B3LYP predicts that AlN₂Sc in P4̄m2, #115 (external pressure of 4.5 GPa) has a calculated lowest direct band-gap energy E_dir of 4.729 eV.

r²SCAN gives B₂ReTi in Amm2, #38 a mass density of 10.69 g/cm3, an average nearest-neighbor distance of 2.062 Å, a unit-cell parameter a of 3.042 Å, a b-axis length of 3.139 Å, a lattice constant c of 8.317 Å and an average Ti-site bond length (6 nearest neighbors) of 2.297 Å.

r2SCAN+D3(BJ)-ATM predicts that GeO₈Sn₃ in P4̄m2, #115 (-1% equibiaxial strain in (110)) has a total (electronic + ionic) dielectric constant of 14.7.

PBEsol predicts that RuRhPt4Al6 in I4/mmm (remark: doubtful: the cell and its end members may not have kept one structure) has an alloy formation enthalpy from the P4/mmm parent compounds RhPt₂Al₃ and RuPt₂Al₃ of 0.921 meV atom⁻¹.

PBEsol+SOC gives InN₃Sc₂ in Pmmm, #47 (remark: doubtful: it includes the strain energy of another functional's geometry) a ΔHf of -1.27 eV/atom.

HSE06 predicts that In2Ga3P2As3 in Imm2 (-1% biaxial strain in the (001) plane) has a wavenumber of the lowest-lying optical phonon at the Brillouin zone centre (negative if imaginary) of 52.34 cm-1.

r²SCAN predicts that Ag2CdSiS2Se2 in Fmm2 has a cell volume per atom of 23.9 Å^3/atom.

MACE-MPA-0 (machine-learned potential) gives AuPt₂Zn₃ in P4/mmm, #123 a bulk elastic modulus of 147 GPa.

HSE06 gives FeGaRhZr in F4̄3m, #216 (external pressure of 12 GPa) (remark: without LO-TO splitting) a top zone-centre optical mode of 274 cm-1.

HSE06 gives B₂CSe in I4̄2d, #122 a calculated lowest direct band-gap energy E_dir of 1.588 eV.

LDA predicts that As₂Cr₃O₂Sr₂ in I4̄m2, #119 (-1% equibiaxial strain in (001)) has a net magnetic moment μ of 0.37 μB per atom.

SevenNet-l3i5 (machine-learned potential) predicts that O₄PbPt in I4₁md, #109 has a wavenumber of the lowest-lying optical phonon at the Brillouin zone centre (negative if imaginary) of -30.39 cm-1.

PET-OMat-S (machine-learned potential) predicts that AlAs₃In₃N in Cm, #8 has a wavenumber of the lowest-lying optical phonon at the Brillouin zone centre (negative if imaginary) of 34.90 cm-1.

PBEsol gives Al₅InN₃P₃ in P3m1, #156 a wavenumber of the lowest-lying optical phonon at the Brillouin zone centre (negative if imaginary) of 49.76 cm-1.

r²SCAN gives Ag₃Pd₂ in C2/m, #12 a density of states N(E) averaged over approximately EF ± 0.2 eV of 0.275 states/eV per atom.

SevenNet-l3i5 (machine-learned potential) predicts that O₆SnTi₂ in P3̄1m, #162 has a bulk elastic modulus of 191 GPa.

PET-OMAD-S (machine-learned potential) gives As₄Ba₃P₂Sr₃ in P6̄2m, #189 a polycrystalline shear modulus in the Voigt-Reuss-Hill approximation of 20.44 GPa, a VRH Young's modulus of 52.34 GPa, an elastic tensor component C11 of 63.84 GPa, an elastic tensor component C12 of 29.15 GPa, an elastic tensor component C13 of 27.23 GPa and an elastic tensor component C33 of 62.18 GPa.

WC gives FeCo2AlC in P4/mmm a density of states N(E) averaged over approximately EF ± 0.2 eV of 0.731 states/eV per atom, a spin polarisation near the Fermi level of -36.92 % and a largest atomic spin magnetic moment of 0.598 μ_B.

vdW-DF2 predicts that HKNaP in P3m1, #156 has an elastic tensor component C13 of 4.28 GPa, an elastic tensor component C33 of 28.57 GPa, an elastic tensor component C44 of 3.61 GPa, an isotropic Poisson ratio (VRH) of 0.298, an isotropic aggregate VP of 4.182 km s⁻¹ and a shear sound speed (polycrystalline) of 2.243 km s⁻¹.

HSE06 predicts that CrF₆Y in Fm3̄m, #225 (constrained to the YTiF₆ lattice) has a calculated electronic band gap of 5.64 eV.

HSE06 predicts that Ir4Co in R-3m has a cell volume per atom of 13.8 Å^3/atom.

PBEsol predicts that Au₄BiCa₄Sb₃ in P4̄3m, #215 has an isotropic Poisson ratio (VRH) of 0.294, an isotropic aggregate VP of 3.561 km s⁻¹, a shear sound speed (polycrystalline) of 1.924 km s⁻¹ and an elastic-constant Debye temperature TD of 217.2 K.

HSE06 predicts that GaSc₂Zn in Fm3̄m, #225 has a calculated electronic band gap of 0.00 eV.

HSE06 predicts that YPd2Sn in Fm-3m has a wavenumber of the lowest-lying optical phonon at the Brillouin zone centre (negative if imaginary) of 55.77 cm-1.